DFT results

Calculations on C$_{i}^{0}$ in Hf$_{2}$IrAl$_{8}$ (P4/mmm, #123) (33-atom cell) with r²SCAN yield a maximum displacement of a host atom from its unrelaxed position of 0.120 angstrom.
Calculations on the (010) surface of VPd5 (Cmmm) (5.7 Å film) with HSE (remark: doubtful: it includes the strain energy of another functional's geometry) yield a surface energy per unit area of 1.26 J/m^2.
With mBEEF, we obtain for the LaNi$_{2}$Ga (10$\bar{1}$0) surface (P6$_{3}$/mmc, #194) (14.4 Å film) an electronic DOS in a window of about ±0.2 eV centered on the Fermi energy of 0.684 states/eV per atom.
With GGA-PBEsol, we obtain for the MnAu$_{6}$Ag$_{2}$ (100) surface (C2/m, #12) (8.6 Å film) (remark: doubtful) a spin polarization near the Fermi level of -2.19 %.
With HSE, we obtain for the Cd$_{2}$Zn$_{2}$Se$_{3}$Te (11$\bar{2}$0) surface (R3m, #160) (8.4 Å film) a computed bandgap energy of 2.28 eV.
With sX-LDA, we obtain for Pb$_{Na}$ in NaLiS (P4/nmm, #129) (25% Pb) a computed max. energy gap near E$_{F}$ of 1.443 eV, a computed HOMO-LUMO gap of 0.000 eV, a total spin moment per cell of 1 μ_B and a maximum site-projected spin moment of 0.317 μ_B.
With HSE, we obtain for Sn$_{2}$Ge$_{2}$AsO$_{7}$ (Cm, #8) (middle pair) (remark: doubtful: it includes the strain energy of another functional's geometry) a pair interaction energy (negative = attractive) of -2.498 eV.
With r2SCAN+D3(BJ), we obtain for Cu2P (Fm-3m) an electronic DOS in a window of about ±0.2 eV centered on the Fermi energy of 0.374 states/eV per atom and an average band velocity magnitude at E$_{F}$ of 8.061 10⁵ m/s.
Calculations on the (110) surface of TiRh5Ga4 (P4/mmm) (4.2 Å film) with r2SCAN+SOC yield an electronic DOS in a window of about ±0.2 eV centered on the Fermi energy of 0.629 states/eV per atom.
Calculations on a neutral Zn interstitial in PdNiZn5 (P4/mmm) (28-atom cell) with r²SCAN yield a maximum displacement of a host atom from its unrelaxed position of 0.174 angstrom.
With r2SCAN+rVV10, we obtain for the (11-20) surface of CsInVCl6 (P312) (13.0 Å film) (remark: not the ground state) a net spin moment of 0.33 μB per atom.
Calculations on MgRuPb2O6 (C2/m) with r²SCAN yield an electronic DOS in a window of about ±0.4 eV centered on the Fermi energy of 0.229 states/eV per atom, a spin polarization near the Fermi level of 69.51 % and a maximum site-projected spin moment of 1.329 μ_B.
With r²SCAN, we obtain for IrCo$_{5}$Ni (I4mm, #107) (remark: doubtful) a V/N of 11.4 A^3/atom.
With MS1, we obtain for the Mg$_{3}$WO$_{6}$ (010) surface (P2$_{1}$/c, #14) (10.6 Å film) a computed E$_{g}$ (direct) of 3.121 eV.
With AM05, we obtain for MoCoNi$_{2}$Si$_{5}$ (I$\bar{4}$m2, #119) an electronic DOS in a window of about ±0.4 eV centered on the Fermi energy of 0.456 states/eV per atom.
Calculations on Mg$_{In}^{0}$ (site 2 of 2) in MgIn$_{2}$SnO$_{6}$ (R3, #146) (40-atom cell, from the pure elements) with r²SCAN yield an E$_{form}$ of 0.09 eV.